{"compound": "MgCd2HgTe4", "space_group": "P-42m", "system": "at 4 GPa", "method": "MACE-MPA-0 (machine-learned potential)", "remark": "without LO-TO splitting", "highest-frequency Γ mode without LO–TO splitting [cm-1]": 259}
{"compound": "Ag2PdY3", "space_group": "#123", "system": "external pressure of 0.5 GPa", "method": "PET-MAD-S 1.6 (machine-learned potential)", "remark": "without LO-TO splitting", "highest-frequency Γ mode without LO–TO splitting [cm-1]": 160}